First-principles data

[HISS] a Si dangling bond (backed by two Si and one Ge) near the interface of HfO2/SiO2 on Si0.5Ge0.5(001) strained to Si, 0.5 Å into the Si0.5Ge0.5 from interface 1, the upper (001) face of Si0.5Ge0.5 against SiO2, total charge +1, reaction: Si-H → bare Si + H in a nearby bond (remark: one path at one site in one model; a carrier stays in the bands, so the reacting atoms have another charge; the same calculation in HSE06 missed its lab check): forward reaction barrier = 2.79 eV
[transition-state theory on r2SCAN+rVV10] a single Au adatom on Zn(0001) (remark: this method missed its lab check on barriers; only a scale, as the barrier is under 3 kT): surface-diffusion hop rate per path, lowest-barrier direction, 250 °C = 8.9e+10 s⁻¹, surface-diffusion hop rate per path, lowest-barrier direction, 400 °C = 1.6e+11 s⁻¹
[optB88-vdW//rev-vdW-DF2] atomic N adsorbed on Ru(0001) precovered with 0.6 cymene per nm², 1.59 nm² cell, cymene: p-cymene (remark: the same calculation in rev-vdW-DF2 missed its lab check on clean surfaces): energy of formation from NH3(g) and H2(g) = -0.43 eV
[HSE06-D3(BJ)//r2SCAN+rVV10] β-Si3N4(0001) with NH2 at 6.0 × 10¹⁴ cm⁻² and NH at 6.0 × 10¹⁴ cm⁻², reaction N-SiH(NMe2)2* + NH2 → N-SiH(NMe2)(NMeCH2)* + NH3 (hydrogen abstraction by a radical; following N-H* + SiH(NMe2)3 → N-SiH(NMe2)2* + HNMe2; the grafted Si is bonded to one NH of the surface), 1.50 nm² cell: theoretical energy gap of the unreacted thin slab including surface states = 4.16 eV, E_HOMO (slab, vs. vacuum, before reaction) = -5.01 eV, E_LUMO of the slab vs. vacuum (before the step) = -0.84 eV, theoretical transition-state bandgap of the thin slab with surface states included = 2.41 eV, theoretical final-state band gap Eg of the thin slab (with surface states, without any gas-phase product) = 2.72 eV, highest occupied orbital energy E_HOMO of the reacted slab (vacuum level at zero, any gaseous product desorbed) = -3.66 eV
[r2SCAN] Ti2AlC (P63/mmc, No. 194), beryllium substituting for carbon: Be Bader charge = -0.88 e, Be site moment, m(Be) = 0 μB, V_rel = 8.3 Å³, minimum Be-Ti distance = 2.23 angstrom
[r2SCAN with half a core hole] amorphous oxide with a metal composition of In:Ga:Zn = 1:3:2, O atom (neighbours Ga at 1.86 Å (which has 4 O), Ga at 1.92 Å (5 O), In at 2.13 Å (5 O)), defect-free, quenched sample 7, 1 eV broadening, energy scale calibrated to ZnO's measured peak (remark: such values missed their lab check; a learned potential made the glass): E_onset (O K-edge, σ = 0.25 Mb) = 532.31 eV, center of mass of the O K-edge XAS spectrum between 528 and 548 eV = 538.93 eV, E_peak of the O K-edge absorption (single peak) = 537.3 eV
[ωB97X-D3(BJ)] gas-phase oxidative addition RhCp + Cl2 → RhCpCl2: Hirshfeld charge of Rh in the first reactant = 0.23 e, bond length r(Cl–Cl) for the reacting bond of reactant 2 = 1.98 angstrom, Cl-Cl Mayer bond order (reacting bond, second reactant) = 1.10, Hirshfeld atomic charge of Cl at the reaction center in reactant 2 = 0 e
[r2SCAN] V (vanadium) (Im-3m, No. 229), in tension along [100], other stresses relaxed (remark: past the first instability in r2SCAN): ΔV/V0 at 20% tensile strain = 5.8 %
[r2SCAN with semicore states] amorphous In-Zn-O with In:Zn = 1:3, In atom (bonded to 6 O at 2.05 to 2.47 Å), defect-free, quenched sample 5 (remark: such values missed their lab check, which had only other elements; a learned potential made the glass): ¹¹⁵In NQCC (C_Q) = -365 MHz
[LDA] monoclinic (P21/c) HfO2 with Al on 6.25% of the cation sites and W on 3.12% of the cation sites, stress-free, one quasi-random Hf29Al2WO64 cell (remark: not checked against measurements): relative energy (polar Pca2_1 phase = 0) = -46.0 meV per formula unit
[HSE06] interstitial O near the interface of SiO2 on Si0.75Ge0.25(110) strained to Si, 0.3 Å into the Si0.75Ge0.25 from interface 1, bonded to 2 Si at charge 0, bonded to 2 Si at charge -2 (remark: one site in one model; its rebonding leaves an atom further out short of a bond): net spin magnetic moment in charge state -1 = 1 μB, shortest bond length of the O atom, to Si, charge state -1 = 1.698 angstrom, IAO charge on the oxygen atom (q = -1) = -0.95 e, highest Hirshfeld atomic spin density, on Si, q = -1 = 0.18 μB
[r2SCAN+rVV10] In0.5Ga0.5As (110) surface, no adsorbates, etch step *GaBr2 + Br2(g) → *GaBr2-Br + Br (on 1 As), where Br is shared with In (Br2 splitting its Br-Br bond; once the site has reacted with 2 Br2), 1.46 nm² cell (remark: not checked against measurements; the alloy is an ordered stand-in; the reference surface relaxed to a lower form): E_ads before reaction (negative = bound) = -0.37 eV, ΔE_rxn (separated reactants → product) = -2.39 eV
[r2SCAN on r2SCAN+rVV10 geometries] Ta3N5 in non-crystalline form, reaction Ta-N + H2S → Ta-SH + H-N of one molecule with one Ta-N bond, at one 2.09 Å bond picked as typical, with the attacked Ta bonded to 5 N, and the leaving N to 4 Ta at angles of 97°, 99° and 148° to the bond (remark: barely checked against measurements; a learned potential made the glass; other bonds change too; probably about 0.2 eV too low, to judge by coupled cluster on molecules; the search is unsure in glasses with a metal; the attacked bond doesn't fully break): ETS (vs. free gas + empty glass) = 2.34 eV, activation energy Ea from the lowest-energy pre-reaction state at the bond = 0.31 eV
[binary-encounter-Bethe (BEB) theory on G0W0 levels//ωB97X-D3(BJ)] gaseous YH2, name: yttrium dihydride (remark: not checked against measurements): total electron ionization cross section at 50 eV = 7.42 Å², total electron ionization cross section at 70 eV = 7.14 Å², total electron ionization cross section at 100 eV = 6.46 Å², total electron ionization cross section at 200 eV = 4.69 Å², total electron ionization cross section at 500 eV = 2.59 Å², total electron ionization cross section at 1000 eV = 1.54 Å²
[transition-state theory on rev-vdW-DF2//r2SCAN+rVV10] Si(100)-(2×1):H (one H per dimer atom), reaction Si-H* + AlCl3 → Si-Cl* + AlHCl2 (ligand's swap with surface hydrogen), 1.18 nm² cell (remark: not checked against measurements; the products lie above the transition state): log_10 r for barrier crossing from the gas phase (r in s⁻¹ per unoccupied site, p = 1 Torr, T = 100 °C) = 0.2, log_10 r for barrier crossing from the gas phase (r in s⁻¹ per unoccupied site, p = 1 Torr, T = 200 °C) = 0.4, log_10 r for barrier crossing from the gas phase (r in s⁻¹ per unoccupied site, p = 1 Torr, T = 300 °C) = 0.6, log_10 r for barrier crossing from the gas phase (r in s⁻¹ per unoccupied site, p = 1 Torr, T = 400 °C) = 0.7, base-10 log of the elementary-step rate constant, in s⁻¹, from the adsorbed initial state at 100 °C = 2.1, base-10 log of the elementary-step rate constant, in s⁻¹, from the adsorbed initial state at 200 °C = 4.3
[DD-r2SCAN] zinc-blende Si0.5Ge0.5 (F-43m, No. 216), complex formed by phosphorus substituting for silicon and a silicon vacancy, an ordered alloy, net spin 0 μB at charge +1 and 1 μB at charge 0 (remark: the same atoms are lower as another defect; the spin is unsure; a lower electronic state was found; such values missed their lab check): Franck–Condon relaxation energy in charge state +1 after a vertical transition from charge state 0 = 0.13 eV, Huang-Rhys parameter for charge state +1, from the relaxed geometry of charge state 0 = 14, accepting-mode phonon energy ħΩ for charge state +1, along the +1/0 configuration coordinate = 10 meV, Franck–Condon relaxation energy in charge state 0 after a vertical transition from charge state +1 = 0.13 eV, Huang-Rhys parameter for charge state 0, from the relaxed geometry of charge state +1 = 14, accepting-mode phonon energy ħΩ for charge state 0, along the +1/0 configuration coordinate = 9 meV